Calculated properties

Compound & Symmetry & System & measured & Theory & Remark & Result \\
\hline
Al2InGaP3As & Cm & - & - & PBE & - & V/N 22.8 Å³/atom \\
Fe₃C & R3̄c & - & Fe3C (Pnma): band gap 0 eV (a metal, no gap) & PBEsol & - & calculated bandgap 0.00 eV \\
ordered Hf₀.₂₅Ti₀.₇₅O₂ & C222 & point defect Cl(O) (site 2 of 3), 1 in every 24 substituted & - & LDA & doubtful: it includes the strain energy of another functional's geometry & ΔE_sub 3.15 eV \\
SnNb₃(111) slab & Pm3̄m & 4.8 Å thin film & - & PBEsol & - & vacuum work function 4.63 eV \\
WSiGe(0001) slab & P3₂12 & 11.1 Å thin film & - & HSE06 & - & calculated bandgap 0.00 eV \\
epsilon-Ti₂N(001) slab & P4₂/mnm & 6.1 Å thin film & - & r2SCAN & doubtful: it includes the strain energy of another functional's geometry & surface energy σ 2.85 J/m2 \\
MgZnCl4 & - & sheet & - & r2SCAN & - & calculated bandgap 5.33 eV \\
PbCdSSe & P3m1 & Bi substituting for Cd, 1 in 9 & - & rev-vdW-DF2 & doubtful & ΔE_sub 0.76 eV \\
Al₃As₂P & Cmc2₁ & - & - & RPBE & doubtful: it includes the strain energy of another functional's geometry & formation energy referenced to the P63mc phases of AlP and AlAs 3.072 meV/atom \\
ordered Si₀.₅Ge₀.₅(100) slab & Ama2 & hydrogen-terminated film, 3.9 Å thick & - & PBE0@PBE & - & ionisation energy 5.72 eV \\
Cd₂MgTe₃(010) slab & Imm2 & 6.9 Å thin film & - & PBEsol & - & ionisation energy 5.56 eV \\
AlInZn₃O₆ & R3m & point defect Tl(Zn) (site 1 of 3), 1 in every 12 substituted & - & r2SCAN & - & unit cell dimension a 3.273 Å; cell parameter along the c axis 41.70 Å; doped-site bond distance d_avg, averaged over the 4 nearest neighbours 2.208 Å; per-atom volume change ΔV/V0 2.517 % \\
GaPtY(101̄0) slab & P6̄2m & 6.3 Å thin film & - & r2SCAN & - & D(E) averaged from about 0.2 eV below to about 0.2 eV above EF 0.726 states/eV per atom \\
RuFe(110) slab & P4/mmm & 9.1 Å thin film & - & RPBE & doubtful & vacuum work function 4.68 eV \\
Li2CdSnGe2 & R3m & (11-20) surface, 6.7 Å film & - & PET-OMAD-S (machine-learned potential) & - & surface energy σ 0.57 J/m2 \\
TiTaO₄(010) slab & Cmmm & 10.2 Å thin film & - & PBE & - & average nearest-neighbor distance 1.966 Å; separation of the film's two opposite outermost atomic planes 9.438 Å; minimum interatomic distance 1.869 Å \\